S<sub>4</sub>SnTi(110) slab in Imma, no. 74, d<sub>slab</sub> = 5.0 Å by PBEsol => CBM depth below vacuum 5.31 eV
Ag<sub>5</sub>AuPt<sub>6</sub> in I4/mmm, no. 139 by PET-OMat-S (machine-learned potential) => Voigt–Reuss–Hill shear modulus 39.15 GPa, Hill Young's modulus E<sub>H</sub> 107.7 GPa, highest Γ-point phonon frequency of the simulation cell 172.4 cm⁻¹, ΔE<sub>mix</sub> vs. P4/mmm PtAu and P4/mmm PtAg -15.00 meV per atom
Sb<sub>2</sub>Se<sub>2</sub>Te in R3m, no. 160, free-standing 2D crystal, 3L by LDA (remark: doubtful) => E<sub>vac</sub> − E<sub>VBM</sub> 4.66 eV
GeS2 in P42/nmc, sheet, 1 layer by PET-OMAD-S+D3(BJ) (machine-learned potential) => cleaving energy 0.46 J/m2
BSb in F-43m by PBE+D4 => calculated E<sub>gap</sub> 0.78 eV
N<sub>3</sub>NbTi<sub>2</sub>(001) slab in I4/mmm, no. 139, d<sub>slab</sub> = 19.2 Å by PET-OMat-S (machine-learned potential) => surface energy γ 1.17 J/m2
wurtzite CdS in P63mc, (11-20) surface, 8.3 Å film by PBEsol => CBM depth below vacuum 4.26 eV [measured: CdS (P63mc): electron affinity 4.5 eV]
Ge<sub>2</sub>HSn<sub>2</sub>, free-standing 2D crystal, outermost H replaced by F by r2SCAN+rVV10 => E<sub>vac</sub> − E<sub>VBM</sub> 7.49 eV